{"formula": "monoclinic BiVP2Br2", "sg": "Pm, no. 6", "case": "2D sheet, 2 layers", "xc": "HSEsol", "maximum site-projected spin moment [μ_B]": 1.203}
{"formula": "β-Ge3N4", "case": "neutral interstitial N (N_{i}), 28-atom cell", "xc": "PBEsol", "remark": "doubtful", "maximum site-projected spin moment [μ_B]": 0.276}
{"formula": "trigonal HfZrSnSe6", "sg": "P3m1, no. 156", "case": "As dopant on a Se site (As_{Se}) (site 1 of 6), 1 in 24", "xc": "HSE06", "maximum site-projected spin moment [μ_B]": 0.244}
{"formula": "tetragonal BaSr2Ti3O9", "sg": "P4/mmm, no. 123", "case": "neutral missing Sr atom (V_{Sr}), 30-atom cell", "xc": "r2SCAN", "remark": "doubtful: the cell's symmetry or starting geometry may have kept it from a lower structure", "maximum site-projected spin moment [μ_B]": 0.168}
{"formula": "Al2SeS", "case": "Sb dopant on a Se site (Sb_{Se}) in a sheet, 1 in 9", "xc": "PBE", "maximum site-projected spin moment [μ_B]": 0.223}
{"formula": "MnWO4", "sg": "P2/c", "case": "(001) surface, 10.0 Å film", "xc": "PW91", "maximum site-projected spin moment [μ_B]": 4.270}
{"formula": "ramsdellite MnO2", "sg": "Pnma, no. 62", "case": "(100) surface, 9.0 Å film", "xc": "r2SCAN", "remark": "not the ground state", "maximum site-projected spin moment [μ_B]": 2.461}
{"formula": "monoclinic LiCrS2", "sg": "C2/m, no. 12", "xc": "AM05", "maximum site-projected spin moment [μ_B]": 2.587, "measured": "LiCrS2 (phase not stated): ordered moment = 2.26 μB (for Cr, 4.2 K)"}